We ran DFT-PBEsol on InAlO3 in #161 (+0.75% uniaxial strain along [1-100]) and found that its mean transverse strain is -0.222 %.
We ran DFT (r2SCAN) on Sn2Si4C5Ge in #156 (remark: doubtful: it includes the strain energy of another functional's geometry) and found that its formation energy is 0.2 eV/atom.